{"compound": "YPd₂In₅", "space_group": "Immm, No. 71", "method": "r2SCAN", "elastic modulus c11 [GPa]": 116, "elastic modulus c12 [GPa]": 64.9, "elastic modulus c13 [GPa]": 56.3, "elastic modulus c22 [GPa]": 134, "elastic modulus c23 [GPa]": 74.9, "elastic modulus c33 [GPa]": 126}
{"compound": "SrLaAu₂", "space_group": "Amm2, No. 38", "method": "r2SCAN", "elastic modulus c44 [GPa]": 15.5, "elastic modulus c55 [GPa]": 23.3, "elastic modulus c66 [GPa]": 23.5}
{"compound": "mullite-type Bi₂Fe₂Al₂O₉", "method": "r²SCAN+U", "elastic modulus c11 [GPa]": 143, "elastic modulus c12 [GPa]": 72.0, "elastic modulus c13 [GPa]": 59.8, "elastic modulus c22 [GPa]": 170, "elastic modulus c23 [GPa]": 64.3, "elastic modulus c33 [GPa]": 213}
{"compound": "Tb₈Rh₅C₁₂", "space_group": "C2/m, No. 12", "method": "r2SCAN", "elastic modulus c11 [GPa]": 249, "elastic modulus c12 [GPa]": 60.9, "elastic modulus c13 [GPa]": 108, "elastic modulus c22 [GPa]": 186, "elastic modulus c23 [GPa]": 67.4, "elastic modulus c33 [GPa]": 204}
{"compound": "Sr₃In₂As₄", "space_group": "C2/c, No. 15", "method": "r²SCAN+rVV10", "elastic modulus c46 [GPa]": -5.3}
{"compound": "palladium phosphide sulfide", "space_group": "Pbcn, No. 60", "method": "r²SCAN+rVV10", "elastic modulus c44 [GPa]": 76.8, "elastic modulus c55 [GPa]": 6.2, "elastic modulus c66 [GPa]": 10.2}
{"compound": "Rb2Sb4S7", "space_group": "P21/c", "method": "r²SCAN+rVV10", "elastic modulus c44 [GPa]": 17.6, "elastic modulus c55 [GPa]": 12.1, "elastic modulus c66 [GPa]": 10.6, "elastic modulus c15 [GPa]": 1.1, "elastic modulus c25 [GPa]": 2.5, "elastic modulus c35 [GPa]": 0.2}
{"compound": "zirconium monochloride", "space_group": "R3̄m, No. 166", "method": "r²SCAN+rVV10", "elastic modulus c11 [GPa]": 105, "elastic modulus c12 [GPa]": 59.5, "elastic modulus c13 [GPa]": 14.7, "elastic modulus c33 [GPa]": 51.1, "elastic modulus c44 [GPa]": 12.2, "elastic modulus c14 [GPa]": 6.2}
{"compound": "Ca₃Au₈Bi", "space_group": "P3m1, No. 156", "method": "r2SCAN", "elastic modulus c11 [GPa]": 138, "elastic modulus c12 [GPa]": 77.4, "elastic modulus c13 [GPa]": 67.6, "elastic modulus c33 [GPa]": 127, "elastic modulus c44 [GPa]": 11.1, "elastic modulus c14 [GPa]": -1.8}
{"compound": "CaMgIn", "space_group": "P6̄2m, No. 189", "method": "r2SCAN", "elastic modulus c11 [GPa]": 83.1, "elastic modulus c12 [GPa]": 17.1, "elastic modulus c13 [GPa]": 27.4, "elastic modulus c33 [GPa]": 47.9, "elastic modulus c44 [GPa]": 39.9}
{"compound": "YMg₄", "space_group": "I4/m, No. 87", "method": "r2SCAN", "elastic modulus c16 [GPa]": -20.0}
{"compound": "Na₂Zn(PO₄)(OH)", "space_group": "P2₁/c, No. 14", "method": "r2SCAN", "elastic modulus c44 [GPa]": 23.9, "elastic modulus c55 [GPa]": 22.7, "elastic modulus c66 [GPa]": 34.0, "elastic modulus c15 [GPa]": 4.5, "elastic modulus c25 [GPa]": -0.1, "elastic modulus c35 [GPa]": -4.7}
{"compound": "LaMgNi₂Ga₂", "space_group": "P3̄m1, No. 164", "method": "r2SCAN", "elastic modulus c11 [GPa]": 168, "elastic modulus c12 [GPa]": 63.8, "elastic modulus c13 [GPa]": 49.8, "elastic modulus c33 [GPa]": 143, "elastic modulus c44 [GPa]": 37.6, "elastic modulus c14 [GPa]": 23.4}
{"compound": "Zn₂GaAl₅", "space_group": "Cmcm, No. 63", "method": "r2SCAN", "elastic modulus c11 [GPa]": 139, "elastic modulus c12 [GPa]": 47.5, "elastic modulus c13 [GPa]": 42.2, "elastic modulus c22 [GPa]": 133, "elastic modulus c23 [GPa]": 61.3, "elastic modulus c33 [GPa]": 125}
{"compound": "Hf(AsO₄)F", "space_group": "C2/m, No. 12", "method": "r2SCAN", "elastic modulus c11 [GPa]": 226, "elastic modulus c12 [GPa]": 52.5, "elastic modulus c13 [GPa]": 110, "elastic modulus c22 [GPa]": 292, "elastic modulus c23 [GPa]": 53.2, "elastic modulus c33 [GPa]": 253}
{"compound": "SrWF5", "space_group": "C2/c", "method": "r²SCAN+U", "elastic modulus c46 [GPa]": -8.7}